Simulation summary

Task: estimate the HISS result for V_O–H complex near the a-ZrO$_{2}$/a-Al$_{2}$O$_{3}$ interface (distance from interface 1 into the amorphous ZrO$_{2}$: 0.6 Å) (remark: one site in one model; the glass itself may hold the carrier; a nearby site is lower; a lower state of another sort isn't counted; the same calculation in HSE06 missed its lab check).
Answer: defect level (+1/0) above E$_{V}$ of a-ZrO$_{2}$ 5.14 eV